Computed values

## Be in GaN
HSE06 multiphonon capture (equal parabolas, linear coupling) plus radiative capture results
common logarithm of the hole capture coefficient Ch: -4.23 cm³/s